{"compound": "gas-phase reaction TeH(NHMe) → Te + MeNH2", "method": "transition-state theory on ωB97M-V//PBE0-D3(BJ)", "remark": "not checked against measurements; the products need a change of spin", "log10[k∞(200 °C)/s⁻¹]": -3.8, "log10[k∞(300 °C)/s⁻¹]": -0.8, "log10[k∞(400 °C)/s⁻¹]": 1.3}
{"compound": "the gas-phase reaction Ta(NEt)(OiPr)3 → Ta(NEt)(OH)(OiPr)2 + propene", "method": "transition-state theory on ωB97M-V//PBE0-D3(BJ)", "remark": "not checked against measurements", "log10[k∞(200 °C)/s⁻¹]": -14.7, "log10[k∞(300 °C)/s⁻¹]": -9.6, "log10[k∞(400 °C)/s⁻¹]": -6.1}
{"compound": "gas-phase reaction Mo(OEt)4 → MoH(OEt)3 + MeCHO", "method": "transition-state theory on PBE0-D3(BJ)//ωB97M-V", "remark": "not checked against measurements; the saddle lies below the separated products", "log10[k∞(200 °C)/s⁻¹]": -1.1, "log10[k∞(300 °C)/s⁻¹]": 1.4, "log10[k∞(400 °C)/s⁻¹]": 3.2}
{"compound": "gas-phase reaction Hf(OEt)4 → Hf(OH)(OEt)3 + C2H4", "method": "transition-state theory on ωB97M(2)//PBE0-D3(BJ)", "remark": "not checked against measurements", "log10[k∞(200 °C)/s⁻¹]": -17.4, "log10[k∞(300 °C)/s⁻¹]": -12.0, "log10[k∞(400 °C)/s⁻¹]": -8.2}
{"compound": "gas-phase reaction BMe2(NMe2) → BHMe2 + MeN=CH2", "method": "transition-state theory on CCSD(T)//PBE0-D3(BJ)", "remark": "not checked against measurements", "log10[k∞(200 °C)/s⁻¹]": -14.5, "log10[k∞(300 °C)/s⁻¹]": -9.6, "log10[k∞(400 °C)/s⁻¹]": -6.2}
{"compound": "gas-phase reaction P(NHMe)3 → PH(NHMe)2 + HN=CH2", "method": "transition-state theory on PBE0-D3(BJ)", "remark": "not checked against measurements", "log10[k∞(200 °C)/s⁻¹]": -15.9, "log10[k∞(300 °C)/s⁻¹]": -10.8, "log10[k∞(400 °C)/s⁻¹]": -7.2}
{"compound": "the gas-phase reaction Mo(NEtMe)4 → MoH(NEtMe)3 + MeN=CHMe", "method": "transition-state theory on PBE0-D3(BJ)", "remark": "not checked against measurements; the saddle lies below the separated products; a ground state's spin is unsure; the products need a change of spin", "log10[k∞(200 °C)/s⁻¹]": 0.7, "log10[k∞(300 °C)/s⁻¹]": 2.9, "log10[k∞(400 °C)/s⁻¹]": 4.5}
{"compound": "gas-phase reaction Sb(NEtMe)3 → Sb(NHMe)(NEtMe)2 + C2H4", "method": "transition-state theory on r2SCAN-D4//PBE0-D3(BJ)", "remark": "not checked against measurements", "log10[k∞(200 °C)/s⁻¹]": -13.9, "log10[k∞(300 °C)/s⁻¹]": -9.2, "log10[k∞(400 °C)/s⁻¹]": -5.8}